Simulation summary

zirconium (Zr) in P6_3/mmc, under (10-10)[-12-10] shear, all other stress components relaxed by r2SCAN → minimum phonon frequency over q-points commensurate with a small supercell at a shear strain of 7.9% (excluding acoustic modes at Γ, imaginary given as negative) 0.98 THz
amorphous-phase ZrSiO4, one N2 molecule, at one cell's bottleneck, in a ring of 5 Zr, 4 Si and 9 O atoms, centred 1.87 Å from the nearest atom of the undisturbed glass, closest contact N to O 2.45 Å by r²SCAN+rVV10 (remark: not checked against measurements; a learned potential made the glass; bonds of the glass change) → permeation barrier (highest point on the lowest-barrier path through the glass, relative to the free gas) 1.29 eV, activation energy for diffusion, from the most stable site to the top of the easiest path through the glass 1.07 eV, zero-point energy correction to the permeation barrier 0.05 eV
gas-phase insertion Mo((CH3)3CN)2Cl2 + SiCl2 → Mo((CH3)3CN)2(SiCl3)Cl by ωB97X-D3(BJ) → r_Mo–Cl (broken bond, product geometry) 3.69 Å, Mo-Cl Mayer BO (cleaved bond, product) 0.06, r(Mo–Si) for the bond formed in the product 2.47 Å, MBO of the newly formed Mo–Si bond in the product 0.90, r(Si–Cl) for the bond formed in the product 2.05 Å, MBO of the newly formed Si–Cl bond in the product 1.16
W in Im-3m, ordered alloy with Al on 1 of 16 W sites, neutral W15Al cell of symmetry Pm-3m by PBEsol → average lattice parameter a referred to the host unit cell 3.147 Å
alpha-Al2O3 in R-3c, Ta on Al's site, charge +1, spin 1/2, about C1 symmetry, nucleus: Al with 6 O at 1.84 to 1.98 Å, 3.29 Å from the atom with the most spin by HSE06 → e²qQ/h of ²⁷Al 2.40 MHz, nuclear quadrupole coupling asymmetry η 0.62, ∫(ρ↑ − ρ↓) dV over the atom's Voronoi cell 0.005 electrons, integrated s spin density inside the atomic PAW sphere 0.002 electrons, net p-electron spin within the atom's projector augmented-wave sphere 0.002 electrons, d-orbital spin population in the atom's PAW sphere 0.001 electrons
amorphous In-Ga-Zn oxide (In:Ga:Zn = 4:1:1), O atom (of a hydroxyl; neighbours In at 2.11 Å (which has 6 O), In at 2.29 Å (6 O), In at 2.38 Å (6 O); H at 0.980 Å; 0.98 Å from the defect) at interstitial H (charge +1; as a hydroxyl; nearest metals In at 2.4 Å, In at 2.6 Å, In at 2.7 Å, Ga at 2.8 Å and Ga at 2.8 Å), 1 eV broadening, energy scale calibrated to ZnO's measured peak by LAK with a full core hole on r²SCAN geometries (remark: not checked against measurements; a learned potential made the glass; includes a lasting rearrangement of the glass) → σ_peak (O K-edge absorption, 1st of 2 peaks) 0.89 Mb, σ_abs at O K-edge peak 2 of 2 1.25 Mb
an O vacancy near the interface of HfO2/SiO2 on Si0.75Ge0.25(001) strained to Si, 2.6 Å into the amorphous SiO2 from interface 1, the upper (001) face of Si0.75Ge0.25 against SiO2, total charge 0, reaction: among the atoms of Si-Si + H2O, a step that breaks Si-H and O-H and forms Si-H and O-H by r2SCAN (remark: one path at one site in one model; a more direct path may be much lower; not checked against measurements) → relative energy of the transition state (zero: separated neutral site and H2O gas molecule) 0.14 eV
4H-SiC in P63mc, Ge on Si's site next to O on C's site, 4H polytype, charge +2, on the C site with 4 Si at 1.88 to 1.90 Å and the Si site with 4 C at 1.89 to 1.90 Å, atom: O with 3 Si at 1.94 Å and 1 Ge at 2.24 Å, part of the defect by PBEsol ΔSCF on r²SCAN geometries (remark: such values missed their lab check) → ΔE_B(O 1s) relative to O_C (q = +2) -0.14 eV
HfZrO4 in Pc, Si on Hf's site next to W on Hf's site, polar orthorhombic phase, Hf and Zr in alternate (001) planes, charge -1, spin 3/2, about C1 symmetry, nucleus: W with 6 O at 2.06 to 2.18 Å, part of the defect and with the most spin by HSE06 (remark: transition-metal guests' couplings missed their lab check; much of the isotropic part may be the PAW potential's error; the PAW potential made test molecules' isotropic parts too large; the orbital term is left out, and may be large; the isotropic part lacks core polarization; in a test radical the isotropic part was over 25% off the all-electron value) → tungsten-183 principal hyperfine parameter of least magnitude -123 MHz, tungsten-183 principal hyperfine parameter (middle by magnitude) -128 MHz, A(¹⁸³W) principal value (largest in magnitude) -133 MHz
amorphous gallium zinc oxide with an atomic Ga:Zn ratio of 1:1, O vacancy holding two H (charge 0) by r2SCAN (remark: not checked against measurements; a learned potential made the glass; with the core hole its sign may differ; some sites include a lasting rearrangement of the glass) → defect-induced change in the average initial-state 1s binding energy of the same oxygen atoms within 4 Å of the defect (mean across 8 sites) 0.02 eV, initial-state O 1s core-level shift (CLS) in binding energy, averaged over O within a 4 Å radius of the defect versus the same atoms in the pristine host, lowest among 8 defect sites -0.13 eV, initial-state chemical shift of the O 1s binding energy (average for neighbouring O atoms up to 4 Å from the defect, relative to their own defect-free values, upper end of the range over 8 sites) 0.15 eV, 1σ scatter of initial-state O 1s core-level binding-energy shifts over 8 sites, each averaged over the O within 4 Å of the defect, with respect to the same atoms in the defect-free structure 0.09 eV
the aqueous cleavage of the Si-Si bond of Si(OH)3-Si(GeH3)3 (a cluster model of SiGe) by HF, 3 further explicit waters, etchant at 1 mol/L, associative path by LC-ωPBE-D3(BJ)/SMD//B3LYP-D4 (remark: this method missed its lab check) → Gibbs free energy change from the separated reactants to the product complex at 25 °C -86.8 kJ mol⁻¹
bare Mo(110), Si atom (in C8H21N2Si; bonded to H and 2 N, and to 4 Mo of the surface) of reacted SiH2(NHtBu)2 (split into C8H21N2Si (on Mo) and H (on Mo)), coverage 0.65 per nm² by RPBE ΔSCF on r²SCAN+rVV10 geometries (remark: not checked against measurements; other products may be lower) → core-level Si 2p3/2 binding-energy shift (relative to Si bonded to 2 H and 2 N in gaseous SiH2(NHtBu)2, after adding the adsorbate-free surface's work function) -1.51 eV